First-principles data

[r2SCAN+rVV10] kesterite-type copper zinc tin sulphide, silicon atom occupying a zinc lattice site, 1 in 4 (remark: doubtful: it includes the strain energy of another functional's geometry): substitutional energy = 2.61 eV
[DFT-r2SCAN] PbSn2ZnS4 (P1), Al substituting for Zn, 1 in 4: substitutional energy = -0.15 eV
[DFT-r2SCAN] GaZn2CaSi (No. 119), gold atom occupying a gallium lattice site, 1 in 5: substitutional energy = -0.28 eV
[DFT-PBEsol] Pb7S3SeTe3 (No. 8), gold atom occupying a lead lattice site (site 4 of 7), 1 in 21: substitutional energy = 2.09 eV
[DFT-r2SCAN] NiScLaS3 (No. 11), chlorine atom occupying a sulfur lattice site (4-fold site), 1 in 12: substitutional energy = 0.52 eV
[DFT-r2SCAN] 2H-tantalum disulphide (No. 194), lead atom occupying a tantalum lattice site, 1 in 8 (remark: doubtful: it includes the strain energy of another functional's geometry): substitutional energy = 5.17 eV
[rev-vdW-DF2] Al2Ti (No. 194), manganese atom occupying a titanium lattice site, 1 in 12 (remark: doubtful: it includes the strain energy of another functional's geometry): substitutional energy = 1.58 eV
[PET-OMat-S (machine-learned potential)] 1T-platinum(IV) selenide, bismuth atom occupying a platinum lattice site, 1 in 9 (remark: doubtful: it includes the strain energy of another functional's geometry): substitutional energy = 1.31 eV
[DFT-r2SCAN] ZnPd14Nb (No. 123), cobalt atom occupying a palladium lattice site (site 1 of 5), 1 in 28: substitutional energy = 0.14 eV
[r2SCAN+rVV10] Sn2Na3F6Cl (No. 167), bismuth atom occupying a tin lattice site, 1 in 4 (remark: doubtful: it includes the strain energy of another functional's geometry): substitutional energy = 1.73 eV
[SevenNet-l3i5 (machine-learned potential)] SnMnAg2S4 (No. 82), antimony atom occupying a tin lattice site, 1 in 4: substitutional energy = 0.88 eV
[DFT-r2SCAN] AgNCO (P21/m), As substituting for Ag, 1 in 8 (remark: doubtful: it includes the strain energy of another functional's geometry): substitutional energy = 1.90 eV